First-principles data

Crystal	Symmetry	Case	Functional	Result
O3 Ti1 V1	R3c	-	PBE	lattice constant a 5.014 Å; lattice constant c 14.19 Å; density 4.735 g/cm³; mean distance to the nearest neighbour 1.977 Å
Ag1 Cu5 I6	Pm	-0.75% uniaxial strain along [010]	PBE	lattice constant a 7.585 Å; lattice constant b 4.310 Å; lattice constant c 10.73 Å; density 5.616 g/cm³; mean distance to the nearest neighbour 2.648 Å; shortest distance from I to its first shell of neighbours 2.620 Å
ScTaO4	C2/m	-	PBEsol	lattice constant a 12.88 Å; lattice constant b 3.901 Å; lattice constant c 6.816 Å; density 5.885 g/cm³; mean distance to the nearest neighbour 1.937 Å; β of the conventional cell 107.2 °
B4 Co13 Ho4	Cmmm	-	PBE	lattice constant a 11.94 Å; lattice constant b 12.22 Å; lattice constant c 3.830 Å